{"compound": "monoclinic ScPtP", "space_group": "P21/m", "method": "DFT (r2SCAN)", "ρ × λ (worst axis) [×10⁻¹⁶ Ω m²]": 80.6}
{"compound": "tetragonal Sr2Ca2Bi2Se", "space_group": "I4/mmm", "method": "r2SCAN+rVV10", "effective mass of electrons [m₀]": 0.15}
{"compound": "monoclinic PtTe5", "space_group": "C2/m", "method": "r2SCAN+rVV10", "interband imaginary permittivity ε″ at 0.5 eV": 194, "interband imaginary permittivity ε″ at 0.75 eV": 135, "interband imaginary permittivity ε″ at 1 eV": 55, "interband imaginary permittivity ε″ at 1.25 eV": 28, "interband imaginary permittivity ε″ at 1.5 eV": 21, "interband imaginary permittivity ε″ at 2 eV": 16}
{"compound": "monoclinic ordered Cs0.5Rb1.5AgSb", "space_group": "Pm", "method": "r2SCAN+rVV10", "elastic tensor component C44 [GPa]": 14.3, "elastic tensor component C55 [GPa]": 11.0, "elastic tensor component C66 [GPa]": 7.3, "elastic tensor component C15 [GPa]": -3.9, "elastic tensor component C25 [GPa]": 5.0, "elastic tensor component C35 [GPa]": 1.2}
{"compound": "Sc3Cu2Zn9", "space_group": "Immm", "method": "DFT (r2SCAN)", "width of the photon-energy range with hyperbolic dispersion [eV]": 0.00, "average interband dielectric loss factor ε″ over the 800–2500 nm band": 44}
{"compound": "hexagonal Ni3In2Sn", "space_group": "P6/mmm", "method": "DFT (r2SCAN)", "interband imaginary permittivity ε″ at 0.5 eV": 27, "interband imaginary permittivity ε″ at 0.75 eV": 25, "interband imaginary permittivity ε″ at 1 eV": 33, "interband imaginary permittivity ε″ at 1.25 eV": 36, "interband imaginary permittivity ε″ at 1.5 eV": 23, "interband imaginary permittivity ε″ at 2 eV": 12}
{"compound": "cubic AgInCr4Se8", "space_group": "F-43m", "method": "DFT (r2SCAN)", "silver electric field gradient (Vzz) [×10²¹ V/m²]": 0.00, "indium electric field gradient (Vzz) [×10²¹ V/m²]": 0.00, "chromium electric field gradient (Vzz) [×10²¹ V/m²]": -1.13, "asymmetry parameter η of the Cr EFG tensor": 0.00, "magnitude of e²qQ/h at the Cr site [MHz]": 4.11, "highest Cr NQR frequency [MHz]": 2.05}
{"compound": "monoclinic silver fluorosulfonate (AgSO3F)", "space_group": "C2/m", "method": "r2SCAN+rVV10", "nearest-neighbour S–O distance [Å]": 1.44, "nearest-neighbour S–F distance [Å]": 1.60, "nearest-neighbour Ag–O distance [Å]": 2.29}
{"compound": "RbPaN2", "space_group": "R-3m", "method": "DFT (r2SCAN)", "atomic volume [A^3/atom]": 18.9}
{"compound": "trigonal CsBiSnI6", "space_group": "P312", "method": "hybrid DFT (HSE06)", "calculated bandgap [eV]": 2.76}
{"compound": "tetragonal FrRa2Cr2F11", "space_group": "I4/mmm", "method": "r2SCAN+U", "energy above the convex hull [meV/atom]": 0.0, "D_calc [g/cm³]": 5.61, "formation energy per atom including spin-orbit coupling [eV/atom]": -3.516}
{"compound": "CaPdSn2", "space_group": "P21/m", "method": "DFT (r2SCAN)", "magnitude of e²qQ/h at the Pd site [MHz]": 72.1, "highest Pd NQR frequency [MHz]": 21.6}
{"compound": "tetragonal NiPd3Se4", "space_group": "P42/m", "method": "DFT (r2SCAN)", "average net Bader charge per Ni atom [e]": 0.43, "average net Bader charge per Pd atom [e]": 0.20, "average net Bader charge per Se atom [e]": -0.26}
{"compound": "tetragonal Ni4In", "space_group": "I4/m", "method": "DFT (r2SCAN)", "spontaneous magnetization [T]": 0.30, "Fermi-level spin polarization [%]": -58}
{"compound": "YZrPb", "space_group": "P4/nmm", "method": "DFT (r2SCAN)", "total DOS at the Fermi energy calculated with SOC [per eV per atom]": 0.58}
{"compound": "monoclinic Li2YbGeOS3", "space_group": "Cm", "method": "DFT (r2SCAN)", "Yb 5d orbital occupancy per atom": 1.0, "centre of gravity of the occupied Yb 5d states with respect to the top of the valence band [eV]": -5.04, "Yb 4f orbital occupancy per atom": 13.9, "centre of gravity of the occupied Yb 4f states with respect to the top of the valence band [eV]": -0.07, "Ge 4s orbital occupancy per atom": 1.0, "centre of gravity of the occupied Ge 4s states with respect to the top of the valence band [eV]": -11.35}